Q: What does optB88-vdW give for the (010) surface of CaPdCd (space group Pnma) (8.6 Å film)?
A: The work function is 3.6 eV.

Task: estimate the MACE-MPA-0 (machine-learned potential) result for Fe substituting for V (site 4 of 4) in V15Ru (space group Pm-3m) (1 in 30).
Answer: substitution energy E_sub -0.3 eV

Task: estimate the PBEsol+D3 result for Sr2TeH2(100) surface (space group I4/mmm) (12.3-Å-thick slab).
Answer: E_vac − E_CBM 2.0 eV

Task: estimate the HSE06 result for NbMoO4(100) surface (space group I-4m2) (6.0-Å-thick slab) (remark: doubtful: it includes the strain energy of another functional's geometry).
Answer: E_surf 1.2 J/m2

Q: What does HSE06+D3(BJ) give for Bi substituting for Sn (Bi_Sn) in Hf2ZrSnSe8 (space group P3m1) (substitution level 1/4) (remark: doubtful)?
A: The total magnetic moment per cell is 0.500 Bohr magnetons and the maximum spin magnetic moment on a single atom is 0.051 Bohr magnetons.

Q: What does HSEsol give for InGa2P2Sb(100) surface (space group Imm2) (8.1-Å-thick slab)?
A: The theoretical lowest direct band-gap energy E_dir is 1.426 eV.

Task: estimate the LDA result for C substituting for O (C_O) (site 1 of 4) in Mg2SiO4 (space group Cmc21) (substitution level 1/24).
Answer: theoretical maximum bandgap in the neighbourhood of the Fermi energy 2.912 eV and theoretical ε(lowest unoccupied) − ε(highest occupied) 1.170 eV
When undoped Mg2SiO4 (forsterite, Pnma) is measured, the band gap is 7.8 eV.

Q: What does r2SCAN+SOC give for Sc3AgIn2(110) surface (space group P4/mmm) (7.1-Å-thick slab) (remark: doubtful)?
A: The DOS within ~0.2 eV of EF is 0.829 states/eV per atom.

Q: What does vdW-DF-cx give for Co4Zn4Sn2SiGe (space group Imm2) (remark: doubtful: it includes the strain energy of another functional's geometry)?
A: The enthalpy of formation is -0.1 eV/atom.

Task: estimate the HSE12s result for the (001) surface of Pd2In (space group Pnma) (16.5 Å film).
Answer: theoretical Eg 0.0 eV

Q: What does r2SCAN+SOC give for the (001) surface of Y2Hf2N3 (space group C2/m) (5.5 Å film)?
A: The work function is 3.7 eV.

Q: What does HSE06 give for Rh substituting for Ge (Rh_Ge) in rutile GeO2 (space group P42/mnm) (substitution level 1/8) (remark: doubtful: differences from other cells or methods may come from unequal k-meshes, smearings or other settings)?
A: The maximum spin magnetic moment on a single atom is 0.615 Bohr magnetons.